DFT results

* Ge2MoN4 (#187): r2SCAN ΔHf -0.3 eV per atom
* PbTiO3 (#148): an optimally tuned hybrid with spin-orbit coupling computed Eg 3.4 eV
* Hf5TiC6 (C2/m): RPBE DFT (RPBE) adsorption energy for H* -0.44 eV, DFT (RPBE) adsorption energy for O* 0.02 eV, hydrogen adsorption energy minus oxygen adsorption energy calculated with the RPBE functional -0.45 eV
* BaSrCaMoO6 (#216): r2SCAN crystal density 5.27 g/cm3, decomposition energy (negative if stable) 37 meV atom⁻¹, cohesive energy 5.76 eV per atom